At the HSE06 level, a copper-for-zirconium substitution in monoclinic ZrO2 (P21/c) (charge 0, spin 1/2, about C1 symmetry, nucleus: O with 1 Cu at 1.86 Å and 2 Zr at 2.14 to 2.20 Å, 2.77 Å from the atom with the most spin) shows a principal ¹⁷O hyperfine value (smallest in size) of -1.96 MHz, a principal ¹⁷O hyperfine value (middle in size) of -2.58 MHz, a principal ¹⁷O hyperfine value (largest in size) of -16.3 MHz and a core-polarization part of the isotropic ¹⁷O hyperfine coupling of 4.01 MHz. At the r2SCAN+rVV10//rev-vdW-DF2 level, Al3Sc(111), Al/Sc-terminated: CN* → C* + N* (remark: the same calculation in rev-vdW-DF2 missed its lab check; the surface itself rearranges) shows an activation barrier from the adsorbed reactant of 0.83 eV. According to CCSD(T)//ωB97X-D3(BJ), the gas-phase dissociative electron attachment e⁻ + Al(vinyl)3 → Al(vinyl)2⁻ + C2H3 (remark: not checked against measurements) has a thermochemical threshold energy at 0 K of 2.76 eV. At the HSE06-D3(BJ)//r2SCAN+rVV10 level, the reaction O-H* + HfCp(NMe2)3 → O-Hf(C5H5)(NMe2)2* + HNMe2 (HfCp(NMe2)3 = (cyclopentadienyl)tris(dimethylamido)hafnium) at a full inhibitor layer of acetic acid (bound by AcOH + OH* → C2H3O2* + H2O; 3.4 per nm²), less one molecule per cell, on a-SiO2 (4.1 OH/nm²) (1.45 nm² cell) (remark: not checked against measurements; one patch of a glass that a learned potential made; the slab has a lower form) shows a reaction energy (from the separated reactants to the adsorbed products) of -1.51 eV and a reaction energy (from the separated reactants to the separated products) of -1.24 eV. According to rev-vdW-DF2, AlH2Cp adsorbed on Al/Co-terminated CoAl(110) (remark: this method missed its lab check) has a formation energy (against AlH2Cp(g)) of -3.89 eV and a formation energy (against Al(s), CH4(g) and H2(g)) of 2.69 eV. According to r2SCAN molecular dynamics, a recoiling Si atom in Si (Fd-3m) (bonded to 4 Si, 144-atom cell at 0 K, kicked along [-0.49 -1 -0.87], 56° from pointing at a bonded neighbour, on a line that passes 1.4 Å from the Si atom 3.6 Å ahead) (remark: not checked against measurements; may be too low, as the damage wasn't relaxed; from the kinematics of one head-on collision with a free atom) has a minimum H ion energy to give the threshold recoil (for any lasting damage) of 135 eV, a minimum He ion energy to give the threshold recoil (for any lasting damage) of 41.2 eV, a minimum B ion energy to give the threshold recoil (for any lasting damage) of 22.4 eV, a minimum F ion energy to give the threshold recoil (for any lasting damage) of 18.7 eV, a minimum Ar ion energy to give the threshold recoil (for any lasting damage) of 18.6 eV and a minimum As ion energy to give the threshold recoil (for any lasting damage) of 22.7 eV. At the r2SCAN+rVV10 on r2SCAN geometries level, one impact of a neutral 25 eV Ar atom on MoS2 (monolayer) (incident along the normal, on a line that passes 0.98 Å from S at the top and 1.12 Å from Mo 1.6 Å below the top, slab at 0 K, at the moment of the greatest force on the projectile) (remark: not checked against measurements; one trajectory, not a mean) shows a potential energy (relative to the slab at rest and the projectile far away) of 10.77 eV. At the binary-encounter-Bethe (BEB) theory on Hartree-Fock orbitals with an ωB97M-V threshold level, gaseous AlCl(OH2) (name: aquachloroaluminium) (remark: not checked against measurements) shows a total electron-impact ionization cross section at 70 eV of 9.06 Å², a total electron-impact ionization cross section at 100 eV of 8.52 Å², a total electron-impact ionization cross section at 200 eV of 6.49 Å², a total electron-impact ionization cross section at 500 eV of 3.70 Å² and a total electron-impact ionization cross section at 1000 eV of 2.22 Å². At the ωB97M-V/SMD//B3LYP-D4 level, the aqueous cleavage of the Ge-H bond of Ge(GeH3)2(SiH3)-H (a cluster model of SiGe) by F⁻ (3 further explicit waters, etchant at 1 mol/L, direct path with no adduct) (remark: this method missed its lab check) shows an electronic energy of the reactant complex relative to the separated reactants of -25.2 kJ/mol, an electronic energy of the transition state relative to the separated reactants (Ge-F forms, Ge-H breaks and H transfer) of 122.7 kJ/mol and an electronic energy of the product complex relative to the separated reactants of 27.6 kJ/mol. According to r2SCAN ΔSCF on r2SCAN+rVV10 geometries, a surface Mo atom (bonded to 2 O, H and 10 Mo; 1.1 Å below the adsorbate-free surface's top heavy atom; one of 2 alike) beside reacted AsH3 (split into AsH (on Mo) and 2 × H (on Mo)) on Mo(110), with half a layer of O in threefold hollows (2×1) (coverage 0.89 per nm²) (remark: its lab check passed, but had no case like this; other products may be lower) has a core-level Mo 3d5/2 binding energy (from the Fermi level, calibrated to one measured line) of 228.35 eV, a core-level Mo 3d5/2 binding-energy shift (relative to the substrate's own line) of 0.46 eV, an initial-state part of the Mo 3d5/2 shift (relative to the substrate's own line) of 0.54 eV and a final-state (screening) part of the Mo 3d5/2 shift (relative to the substrate's own line) of -0.08 eV. At the rev-vdW-DF2//r2SCAN+rVV10 level, the reaction Hf(MeCp)2Me(OMe) → Hf(MeCp)2(OMe)* + Me* (Hf(MeCp)2Me(OMe) = methoxo(methyl)bis(methylcyclopentadienyl)hafnium) at a full inhibitor layer of 3-hexyne (bound by hexyne → C6H9* + ½ H2; 3.4 per nm²), less one molecule per cell, on clean (110) surface of tungsten (1.48 nm² cell) (remark: not checked against measurements; from a constrained structure, not a true saddle) shows a transition-state energy (relative to the separated reactants) of 1.37 eV, an activation barrier (from the adsorbed state) of 2.19 eV and a shift of the transition-state energy by the inhibitor (inhibited less uninhibited surface, each at its best site) of 3.91 eV. At the r²SCAN level, decohesion at a (111) layer of interstitial hydrogen atoms in Cu (Fm-3m) (18.09 H per nm² or 1 per primitive cell of the plane, neutral cell, cut between atomic planes 2.06 Å apart, with H on the relaxed surface after cleaving) shows a Bader charge of H of -0.26 e, a shortest H-Cu distance of 1.684 Å and a height of H above the outermost host atom of 0.84 Å. At the RPBE ΔSCF on r2SCAN+rVV10 geometries level, a C atom (bonded to H, 2 C and Ni; one of 2 alike) of intact adsorbed NiCp2 on bare RuAl(110) (coverage 1.00 per nm²) (remark: not checked against measurements; partly dissociated, with a bond stretched by over 18%) shows a core-level C 1s binding-energy shift (relative to C bonded to 4 H in gaseous CH4, after adding the adsorbate-free surface's work function) of -2.32 eV. At the HSE06 on r2SCAN geometries level, a Ga atom (bonded to 4 O at 1.83 to 1.89 Å) in am-Ga2O3 (defect-free, quenched sample 1) (remark: such values missed their lab check; a learned potential made the glass) shows a quadrupole coupling C_Q of ⁷¹Ga of -8.2 MHz. According to scalar-relativistic r2SCAN, a free pair of neutral argon and xenon atoms (lowest electronic state found, positive if the Xe end is positive) has a dipole moment (3.25 Å apart) of -0.14 D, a dipole moment (3.5 Å apart) of -0.07 D and a dipole moment (3.75 Å apart) of -0.04 D. According to r2SCAN+rVV10, the etch step ClF3(g) → Cl (on 3 Co) + 3 F (each on 3 Co) (ClF3 breaking its Cl-F bond) on bare Co(0001) (0.84 nm² cell) (remark: not checked against measurements) has a reaction energy (from the separated reactants to the product) of -10.84 eV. According to DD-PBE0, chlorine incorporated in place of oxygen in an amorphous In-Ga-O network (In-to-Ga ratio of 1 to 1) (at an O site originally bonded to Ga at 1.85 Å, Ga at 1.88 Å, Ga at 2.04 Å, Fermi level at the conduction band minimum, against ½Cl2 and ½O2) (remark: a learned potential made the glass; not checked against measurements; one site in one model; the ion has left its site, so it's more like an interstitial near a neutral vacancy; includes a lasting rearrangement of the glass) has a formation energy (charge -1) of 3.62 eV. According to rev-vdW-DF2, the band of the Al-F stretch of F bonded to Al (the higher in wavenumber of 2 such; one mode per cell) on amorphous Al2O3 surface with 7.2 fluorine atoms per square nanometer (1.1 nm² cell) (remark: such values missed their lab check in r2SCAN+rVV10; one small patch, and a learned potential made the glass) has a harmonic wavenumber of 874 cm-1. At the ωB97M-V//ωB97X-D3(BJ) level, FeBr(CO)⁺ formation from gas-phase FeBr2(CO) (e⁻ + FeBr2(CO) → FeBr(CO)⁺ + Br + 2e⁻) (remark: not checked against measurements) shows a thermochemical threshold energy at 0 K of 11.03 eV. According to TASK, extra O atom at an interstitial site near the amorphous SiO2/amorphous InGaZnO4 interface (6.2 Å into the amorphous InGaZnO4 from interface 2, bonded to 1 In + 1 O + 1 Zn at charge +2, bonded to 2 Ga + 1 In + 1 Zn at charge -2) (remark: one site in one model; a metastable level in HSE06; the glass itself may hold the carrier; the defect moves or rebonds away from this site; the same calculation in HSE06 missed its lab check) has a transition level above valence band of amorphous InGaZnO4 (+1/0) of 0.24 eV. At the r²SCAN level, an In atom (bonded to 5 O; 3.83 Å from the defect) at an O vacancy holding two H (charge 0; as two H on metals; the missing O was bonded to 1 In and 2 Ga; nearest metals Ga at 1.9 Å, Ga at 2.0 Å, In at 2.3 Å, In at 3.2 Å and Ga at 3.2 Å) in non-crystalline In-Ga oxide of metal composition In:Ga = 3:1 (remark: such values missed their lab check, which had only other elements; a learned potential made the glass) shows a quadrupole coupling C_Q of ¹¹⁵In of 249 MHz and a field-gradient asymmetry η of 0.17. At the r2SCAN+rVV10 with HSE06 band edges level, a copper interstitial in InAs (in the growth that favours it most, with chemical potentials relative to the elements of 0 eV for Cu) (remark: a lower state may be missing; not checked against measurements) shows a formation energy with Fermi level at valence band top (charge +1) of 0.62 eV and a formation energy with Fermi level in mid gap of 0.84 eV. At the a collision-limit estimate on ωB97M(2)//PBE0-D3(BJ) level, the gas-phase reaction W(iBu)Cl5 → WCl5 + iBu (remark: not checked against measurements; spin-orbit coupling is treated only roughly) shows a log10 of an upper bound on the high-pressure rate constant in s⁻¹ (200 °C) of 8.1, a log10 of an upper bound on the high-pressure rate constant in s⁻¹ (300 °C) of 10.2 and a log10 of an upper bound on the high-pressure rate constant in s⁻¹ (400 °C) of 11.8. At the r2SCAN on r2SCAN+rVV10 geometries level, one Ar atom in amorphous SiOCN (hydrogen content 11 at.%, cell composition Si40O40N18C10H14) (remark: not checked against measurements; the glass is a bond-switching model) shows a barrier to permeation (highest point of the easiest path through the glass, relative to the free gas, median over 5 cells) of 1.26 eV and a barrier to diffusion (highest point of the easiest path through the glass, relative to the lowest site, median over 5 cells) of 1.35 eV.